Calculations on trigonal W5TiN6 (space group No. 156) with r²SCAN yield a V/N of 12 Å^3/atom.
Calculations on orthorhombic TaSi2 (space group No. 63) (on the lattice of HfSi2) with PET-OMAD-S (machine-learned potential) (remark: without LO-TO splitting) yield an ω_max(Γ) of 390 cm^-1.
With LDA, we obtain for cubic SrMgAgBi (space group No. 216) a V/N of 25 Å^3/atom.
With rVV10, we obtain for monoclinic In2PbGeTe2 (space group No. 8) (+2% biaxial strain in the (001) plane) a unit-cell edge length a of 7.948 angstrom, a unit-cell parameter b of 4.587 angstrom, a lattice constant c of 12.54 angstrom, a calculated density of 5.681 g/cm^3, a mean nearest-neighbour distance of 2.834 angstrom and a shortest Ge nearest-neighbour distance of 2.685 angstrom.
With r²SCAN, we obtain for hexagonal ScCo3B2 (space group No. 191) a frequency of the lowest Γ-point optical mode (negative values denote imaginary frequencies) of 163.9 cm^-1.
Calculations on Tl2ZrCl4IBr (space group Cm) with r²SCAN yield a shortest Cl nearest-neighbour distance of 2.462 angstrom and a longest Cl bond length in the first coordination shell of 2.466 angstrom.
With r2SCAN+rVV10+SOC, we obtain for cubic FrCsAgInCl6 (space group No. 216) a calculated Eg (direct) of 1.524 eV.
With PBEsol, we obtain for orthorhombic Mo4Pt3Cu (space group No. 35) a room-temperature resistivity of 29 μΩ·cm.
With PBEsol, we obtain for rhombohedral NaPt2Te3 (space group No. 166) (remark: without LO-TO splitting) an ω_max(Γ) of 189 cm^-1.
Calculations on orthorhombic CoSi (space group No. 62) (-2.4% biaxial strain in the (001) plane) with GFN1-xTB (tight binding) (remark: doubtful: it relaxed to a cell whose proportions differ from the given one's by over 8%) yield a strain energy per atom of 8.612 meV/atom and a mean biaxial stress (tension positive) of -5.049 GPa.
Calculations on monoclinic In2SnGeSe4 (space group No. 10) with HSE06 yield a density of states within about 0.2 eV of the Fermi energy of 0.374 states/eV per atom, a G_Hill of 20.86 GPa, a modulus of elasticity (Hill average) of 55.66 GPa, a Poisson's ratio from the Hill-averaged bulk and shear moduli of 0.334, a polycrystalline longitudinal sound velocity of 3.693 km s⁻¹ and a S-wave velocity of the polycrystalline material of 1.843 km s⁻¹.
Calculations on MgPdInSn (space group P3m1) with r2SCAN+SOC yield a density of states within about 0.2 eV of the Fermi energy of 0.339 states/eV per atom and a mean Fermi speed of 8.523 10⁵ m/s.